DFT results

At the rev-vdW-DF2 level, a subsurface H interstitial at the Ru(10$\bar{1}$5) stepped surface (1.0 H atoms/nm², lowest-energy site within 2.15 Å below the surface) (remark: this method missed its lab check on pure metals) shows an absorption energy (H taken from gaseous ½ H2, negative if exothermic) of 0.36 eV and an energy relative to H on the surface of 1.02 eV.

According to BEEF-vdW on rescaled rev-vdW-DF2 geometries, Al-terminated θ-CuAl$_{2}$(001) with subsurface interstitial N (1.4 × 10¹⁴ N atoms/cm², most stable position in the 2.15–5 Å depth range) (remark: the same calculation in rev-vdW-DF2 missed its lab check on pure metals) has an absorption energy (N taken from gaseous NH3 minus 3/2 H2, negative if exothermic) of 0.00 eV and an energy relative to N on the surface of 0.50 eV.

At the RPBE on rescaled rev-vdW-DF2 geometries level, interstitial N in the Rh(100) subsurface (1.7 × 10¹⁴ N atoms/cm², most stable position in the 2.15–4.3 Å depth range) (remark: the same calculation in rev-vdW-DF2 missed its lab check on pure metals) shows an absorption energy (N taken from gaseous NH3 minus 3/2 H2, negative if exothermic) of 2.80 eV and an energy relative to N on the surface of 2.09 eV.

At the RPBE on rescaled rev-vdW-DF2 geometries level, subsurface B interstitial at the Si-terminated C54 TiSi$_{2}$(111) surface (axes a < b < c, 1.5 B atoms/nm², most stable site up to 2.15 Å deep) (remark: the same calculation in rev-vdW-DF2 missed its lab check on pure metals; the clean surface is partly reconstructed) shows an absorption energy (B taken from gaseous BH3 minus 3/2 H2, negative if exothermic) of -0.30 eV and an energy relative to B on the surface of 0.19 eV.

At the BEEF-vdW on rescaled rev-vdW-DF2 geometries level, subsurface interstitial N under the ferromagnetic Co(0001) surface (2.1 N atoms/nm², most stable site 2.15 to 4.3 Å deep) (remark: the same calculation in rev-vdW-DF2 missed its lab check on pure metals) shows an absorption energy (N taken from gaseous NH3 minus 3/2 H2, negative if exothermic) of 1.72 eV and an energy relative to N on the surface of 1.09 eV.

At the r2SCAN+rVV10 on rescaled rev-vdW-DF2 geometries level, interstitial Cl in the Ir(111) subsurface (1.7 × 10¹⁴ Cl atoms/cm², most stable position in the 2.15–4.3 Å depth range) (remark: the same calculation in rev-vdW-DF2 missed its lab check on pure metals; a whole plane shifted sideways, so it may depend on the slab's size; metastable, as a structure with a displaced host atom lies over 1 eV lower) shows an absorption energy (Cl taken from gaseous HCl minus ½ H2, negative if exothermic) of 8.38 eV and an energy relative to Cl on the surface of 9.37 eV.

According to BEEF-vdW on rescaled rev-vdW-DF2 geometries, subsurface interstitial O under the Si-terminated MnP-type RhSi(011) surface (axes b < a < c, 1.3 O atoms/nm², most stable site 2.15 to 4.3 Å deep) (remark: the same calculation in rev-vdW-DF2 missed its lab check on pure metals; a whole plane shifted sideways, so it may depend on the slab's size) has an absorption energy (O taken from gaseous H2O minus H2, negative if exothermic) of 2.30 eV and an energy relative to O on the surface of 2.15 eV.

According to rev-vdW-DF2, subsurface interstitial C under the Si-terminated CoSi2(111) surface (2.0 C atoms/nm², most stable site up to 2.58 Å deep) (remark: this method missed its lab check on pure metals; the thin clean slab is slightly more stable with its upper planes slid) has an absorption energy (C taken from gaseous CH4 minus 2 H2, negative if exothermic) of 2.93 eV and an energy relative to C on the surface of -0.31 eV.